First-principles data

* Pt(111) without adsorbates, one impact of a neutral 6.8 eV Xe atom, incident at 30° from the normal, on a line that passes 0.61 Å from Pt at the top and 0.42 Å from Pt 2.3 Å below the top, slab at 0 K: r2SCAN molecular dynamics (remark: not checked against measurements; one trajectory, not a mean) final translational energy E_f of scattered Xe 2.08 eV, Xe energy retention on reflection 30.6 %, θf (scattered Xe, from normal) 28 degrees, angle between the incident and final velocities of the scattered Xe 125 degrees